tetragonal Hf-Rh compound Hf$_2$Rh (No. 139), neutral vacant hafnium site by r²SCAN -> ΔM$_{tot}$ per vacancy 3.43 μ_B
monoclinic Ba$_2$GeSe$_4$ (No. 11), neutral vacant selenium site by r2SCAN+rVV10 -> ΔM$_{tot}$ per vacancy 0.00 μ_B
BaAg (Pnma), neutral Ba vacancy by r²SCAN -> ΔM$_{tot}$ per vacancy 0.00 μ_B
orthorhombic cesium neodymium silver telluride CsNd$_2$Ag$_3$Te$_5$ (No. 63), neutral vacant tellurium site by r2SCAN+rVV10 (remark: 4f moments left out) -> ΔM$_{tot}$ per vacancy 0.00 μ_B
stannite CuZn$_2$InS$_4$ (No. 121), neutral vacant copper site by r²SCAN -> ΔM$_{tot}$ per vacancy 0.00 μ_B
monoclinic silver magnesium tin sulfide Ag$_2$MgSnS$_4$ (No. 7), neutral vacant sulfur site by r2SCAN+rVV10 -> ΔM$_{tot}$ per vacancy 0.00 μ_B
hexagonal Mn-Pt-Al compound MnPtAl (No. 194), neutral vacant manganese site by r²SCAN -> ΔM$_{tot}$ per vacancy -4.2 μ_B
orthorhombic bismuth(III) selenide, neutral vacant selenium site by r2SCAN+D4 -> ΔM$_{tot}$ per vacancy 0.00 μ_B
orthorhombic scandium hafnium tantalum nitride Sc$_3$HfTa$_2$N$_6$ (No. 63), neutral vacant nitrogen site by r²SCAN -> ΔM$_{tot}$ per vacancy 0.00 μ_B
orthorhombic calcium holmium zirconium nitride CaHo$_2$ZrN$_4$ (No. 42), neutral vacant nitrogen site by r²SCAN (remark: 4f moments left out) -> ΔM$_{tot}$ per vacancy 0.00 μ_B
tetragonal Zr-Pt-Zn compound ZrPtZn$_5$ (No. 123), neutral vacant zirconium site by r²SCAN -> ΔM$_{tot}$ per vacancy 0.00 μ_B
MnP-type IrSi (Pnma), neutral Ir vacancy by r²SCAN -> ΔM$_{tot}$ per vacancy 0.00 μ_B
cubic scandium nitride Sc$_8$N$_7$ (No. 225), neutral vacant nitrogen site by r²SCAN -> ΔM$_{tot}$ per vacancy 0.00 μ_B
trigonal Sr-Ag-In compound Sr$_2$Ag$_6$In (No. 164), neutral vacant strontium site by r²SCAN -> ΔM$_{tot}$ per vacancy 0.00 μ_B
tetragonal PrIr2Zn4 (I4/mmm, No. 139), neutral Pr-site vacancy by r²SCAN (remark: 4f moments left out) -> ΔM$_{tot}$ per vacancy 0.00 μ_B
orthorhombic ZnNiGeO$_4$ (No. 62), neutral vacant oxygen site by r2SCAN+U -> ΔM$_{tot}$ per vacancy 0.00 μ_B
tetragonal Ca-Ag compound Ca$_5$Ag$_3$ (No. 140), neutral vacant calcium site by r²SCAN -> ΔM$_{tot}$ per vacancy 0.00 μ_B
tetragonal K$_2$HgGeTe$_4$ (No. 121), neutral vacant tellurium site by r2SCAN+rVV10 -> ΔM$_{tot}$ per vacancy 0.00 μ_B
KCuO (Cmcm), neutral O vacancy by r²SCAN -> ΔM$_{tot}$ per vacancy 0.00 μ_B
trigonal MgGeTeO$_6$ (No. 163), neutral vacant oxygen site by HSE -> ΔM$_{tot}$ per vacancy 0.00 μ_B
Sr2RhHfO6 (P21/c), neutral O vacancy by r²SCAN -> ΔM$_{tot}$ per vacancy -2.02 μ_B
Bi2O2Te (I4/mmm), neutral O vacancy by r²SCAN -> ΔM$_{tot}$ per vacancy 0.00 μ_B
K3GeTe3 (C2/c), neutral Te vacancy by r2SCAN+rVV10 -> ΔM$_{tot}$ per vacancy 0.00 μ_B
orthorhombic CuGeAsTe (No. 29), neutral vacant tellurium site by r²SCAN -> ΔM$_{tot}$ per vacancy 0.00 μ_B
YAsS (Pnma), neutral As vacancy by r2SCAN+rVV10 -> ΔM$_{tot}$ per vacancy 0.00 μ_B
rhombohedral bismuth tin selenide Bi$_2$SnSe$_4$ (No. 166), neutral vacant selenium site by r²SCAN -> ΔM$_{tot}$ per vacancy 0.00 μ_B
CdGaSbS (Pca21), neutral Cd vacancy by r2SCAN+rVV10 -> ΔM$_{tot}$ per vacancy 0.93 μ_B
rhombohedral BiSbTe$_3$ (No. 160), neutral vacant bismuth site by r2SCAN+rVV10 -> ΔM$_{tot}$ per vacancy 0.00 μ_B
monoclinic mercury cadmium zinc telluride Hg$_2$Cd$_2$ZnTe$_5$ (No. 5), neutral vacant tellurium site by r²SCAN -> ΔM$_{tot}$ per vacancy 0.00 μ_B
monoclinic Ag$_2$MgGeO$_4$ (No. 7), neutral vacant germanium site by r²SCAN -> ΔM$_{tot}$ per vacancy 0.00 μ_B
rhombohedral BFO, neutral vacant oxygen site by r²SCAN -> ΔM$_{tot}$ per vacancy 0.00 μ_B
anti-Ruddlesden–Popper Ba$_4$As$_2$O, neutral vacant barium site by r2SCAN+rVV10 -> ΔM$_{tot}$ per vacancy 0.00 μ_B